Simulation summary

We ran r2SCAN+SOC on tetragonal CaIn$_2$Ir$_4$Sn$_4$ (I$\bar{4}$2m) and found that its density of states within about 0.4 eV of the Fermi level is 0.240 states/eV per atom.
We ran r2SCAN meta-GGA on DyCo2Si2 (I4/mmm) and found that its density of states within about 0.2 eV of the Fermi level is 0.588 states/eV per atom, its spin polarisation near the Fermi level is -22.56 % and its largest spin moment on one atom is 4.882 μB.